Computed values

crystal	space group	theory	result
Sr$_3$Ca$_3$Pd$_4$	Amm2, #38	DFT-r2SCAN	states at the Fermi level per eV per atom of its element (Sr 4d) 0.33; states at the Fermi level per eV per atom of its element (Ca 3d) 0.18; states at the Fermi level per eV per atom of its element (Pd 4d) 0.054
Zr2Se	P4/nmm	DFT-r2SCAN	states at the Fermi level per eV per atom of its element (Zr 4d) 0.65; states at the Fermi level per eV per atom of its element (Se 4p) 0.053